harmonic transition-state theory on rev-vdW-DF2 run on NH2* → NH* + H* step on Al-terminated D0₂₃-ZrAl3(110) (remark: this method missed its lab check on barriers) finished: lg(k_fwd/s⁻¹) at 200 °C = 0.5, lg(k_fwd/s⁻¹) at 300 °C = 2.7, lg(k_fwd/s⁻¹) at 400 °C = 4.3, log10 k_b (s⁻¹ per site, unit coverages) at 300 °C = 3.0